Neutral lithium on the zinc site in Li$_4$ZnN$_2$ in R-3m, #166 (28-atom host supercell) was studied in DD-PBE0 (remark: doubtful), where its net spin moment of the cell equals 0.500 μB and its largest spin moment on one atom equals 0.125 μB.

Ta substituting for Ca in K2NiF4-type Ca2SiO4 in I4/mmm (1 in 10) was studied in TASK, where its net spin moment of the cell equals 3 μB and its largest spin moment on one atom equals 2.047 μB.

A copper substitutional on mercury in MgHgZn$_2$S$_4$ in I-42m, #121 (1/4 substitution) was studied in r2SCAN meta-GGA (remark: doubtful: the moment doesn't fit the electron count, so bands are partly filled on this k-mesh), where its net spin moment of the cell equals 0.833 μB and its largest spin moment on one atom equals 0.351 μB.

Zr substituting for Gd in hexagonal Gd2O3 in P-3m1 (1 in 12) was studied in B1WC (remark: doubtful), where its net spin moment of the cell equals 77 μB and its largest spin moment on one atom equals 6.839 μB.

An antimony substitutional on selenium in NaAlSe$_2$ in C2/c, #15 (1/16 substitution) was studied in AM05, where its net spin moment of the cell equals 1 μB and its largest spin moment on one atom equals 0.619 μB.

A neutral Ga-on-Te antisite (site 6 of 6) in a sheet of InGa2Te3 (36-atom cell) was studied in DFT (PBEsol) (remark: doubtful), where its net spin moment of the cell equals 0.500 μB and its largest spin moment on one atom equals 0.057 μB.

A neutral chlorine vacancy in TlGeVCl$_6$ in P312, #149 (27-atom host supercell) was studied in WC, where its net spin moment of the cell equals 7 μB and its largest spin moment on one atom equals 2.266 μB.

A neutral nitrogen vacancy (site 5 of 5) in In$_2$B$_3$N$_5$ in Cm, #8 (30-atom host supercell) was studied in OFR2, where its net spin moment of the cell equals 0.999 μB and its largest spin moment on one atom equals 0.288 μB.

An arsenic substitutional on sulfur in MgAg$_2$TiS$_4$ in I-4, #82 (1/16 substitution) was studied in DFT (PBEsol), where its net spin moment of the cell equals 0.997 μB and its largest spin moment on one atom equals 0.226 μB.

Within r2SCAN meta-GGA, a neutral Mg vacancy (site 2 of 3) in Mg5Zn3O8 in P2/m (32-atom cell) is found to have a net spin moment of the cell of 2 μB and a largest spin moment on one atom of 0.244 μB.

Within rVV10, a gallium substitutional on tin (3-fold site) in Sn$_3$O$_4$ in P2$_1$/c, #14 (1/12 substitution) is found to have a net spin moment of the cell of 1 μB.

Within DFT-LDA, a bromine substitutional on tellurium in Mo$_2$Se$_3$Te in P-6m2, #187 (1/6 substitution) (remark: doubtful) is found to have a net spin moment of the cell of 0.208 μB and a largest spin moment on one atom of 0.038 μB.